{"formula": "wurtzite ZnO", "sg": "P63mc", "case": "F on O's site next to a vacancy of Zn, net spin 2 μB at charge +1 and 1 μB at charge 0", "xc": "r2SCAN meta-GGA", "remark": "one charge would lose its carrier to a band; depends on the cell's size; from an extrapolated curve; such barriers missed their lab check, and real ones can be far lower", "classical barrier to electron trapping by the defect in charge state +1, from configuration-coordinate curves [eV]": 1.36}
{"formula": "Si2N2O", "sg": "Cmc21", "case": "O on N's site, net spin 0 μB at charge -1 and 1 μB at charge -2, in a metastable form at charge -1", "xc": "DD-r2SCAN", "remark": "one charge is never the lowest (negative U); such barriers missed their lab check, and real ones can be far lower", "classical barrier to electron trapping by the defect in charge state -1, from configuration-coordinate curves [eV]": 0.17}